pristine Cu(111), surface Cu atom (bonded to 9 Cu, and to Mo of the adsorbate; 0.2 Å below the adsorbate-free surface's top heavy atom) beside the adsorbed product of the step MoCl5 → MoCl4* + Cl*, coverage 1.14 per nm²
functional: r2SCAN ΔSCF on r2SCAN+rVV10 geometries
remark: its lab check passed, but had no case like this; the product may have lower forms
core-level Cu 2p3/2 binding energy (from the Fermi level, calibrated to one measured line): 932.95 eV
core-level Cu 2p3/2 binding-energy shift (relative to the substrate's own line): 0.15 eV
initial-state part of the Cu 2p3/2 shift (relative to the substrate's own line): 0.21 eV
final-state (screening) part of the Cu 2p3/2 shift (relative to the substrate's own line): -0.06 eV